parallel bilayer ZnCl$_{2}$ (CdI$_{2}$ prototype) in the laterally shifted AbC BcA stacking, sites lettered from the bottom, anions in capitals / rev-vdW-DF2 with spin-orbit coupling (remark: not checked against measurements) / VBM at Γ relative to the vacuum level above: -7.919 eV / layer-resolved VBM weight (layer 1, numbered bottom to top): 50 % / layer-resolved VBM weight (layer 2, numbered bottom to top): 50 % / CBM at Γ vs. vacuum (top surface): -3.680 eV / layer-resolved CBM weight (layer 1, numbered bottom to top): 50 % / layer-resolved CBM weight (layer 2, numbered bottom to top): 50 %
SnS-type Sn$_{2}$SSe monolayer, SnS side up and SnSe side down, relaxed from a polar start / PBEsol with spin-orbit coupling (remark: not checked against measurements) / E$_{V}$ − E$_{vac}$(top) at 0.80 along Γ→X: -4.251 eV / CBM at 0.84 of Γ→Y vs. vacuum (top surface): -3.436 eV
parallel bilayer CdBr$_{2}$ with AbC BcA stacking, sites lettered from the bottom, anions in capitals / optB86b-vdW (remark: not checked against measurements) / VB edge position relative to E$_{vac}$ on the upper side: -7.267 eV / conduction-band minimum (CBM) measured from the upper-surface vacuum level: -4.303 eV
a bilayer of WSiGeN4 (N-Si-N-W-N-Ge-N from the bottom) on WSi2N4 in AbBcBbA BcCaCcB stacking, sites lettered from the bottom, anions in capitals, strained to a common lattice / DFT-LDA (remark: not checked against measurements) / VB edge position relative to E$_{vac}$ on the upper side: -5.628 eV / conduction-band minimum (CBM) measured from the upper-surface vacuum level: -3.947 eV